{"compound": "K2Sn2S5", "space_group": "C2/c", "method": "G0W0 with the Bethe-Salpeter equation (from r2SCAN)", "lowest zero-momentum exciton energy E_X (G0W0/BSE) [eV]": 2.60, "binding energy E_b of the lowest singlet exciton (G₀W₀ bands) [eV]": 0.402}
{"compound": "LiInO2 (lithium indium oxide)", "space_group": "I41/amd, No. 141", "method": "G0W0 with the Bethe-Salpeter equation (from r2SCAN)", "lowest zero-momentum exciton energy E_X (G0W0/BSE) [eV]": 4.32, "calculated exciton binding energy included in the optical gap [eV]": 0.25}
{"compound": "In2O(PO4)", "space_group": "P-1", "method": "G0W0 with the Bethe-Salpeter equation (from r2SCAN)", "lowest zero-momentum exciton energy E_X (G0W0/BSE) [eV]": 3.73, "calculated exciton binding energy included in the optical gap [eV]": 0.53}